Simulation summary

With r²SCAN+rVV10, we obtain for the reaction O-H* + BCl3 → O-BCl2* + HCl (first ligand exchange) on Si(100)-(2×1) with one Si–OH and one Si–H on every dimer (same-side OH ordering along the row) (cell area 1.18 nm²) (remark: not checked against measurements) an adsorption energy before reaction (negative if bound) of -1.05 eV, a reaction energy (from the separated reactants to the separated products) of -0.69 eV, a reaction energy (from the separated reactants to the adsorbed products, before desorption) of -0.92 eV and a desorption energy of the gaseous product of 0.24 eV.

Calculations on the etch step (*O)3SiF + ClF3(g) → (*O)2SiF2 + *OClF2 (ClF3 breaking the Si-O back bond) on SiO2(101) (α-cristobalite, 4.9 F/nm²) (cell area 1.63 nm²) with HSE06-D3(BJ)//r²SCAN+rVV10 with a CCSD(T) cluster correction (remark: not checked against measurements) yield an adsorption energy before reaction (negative if bound) of -0.22 eV.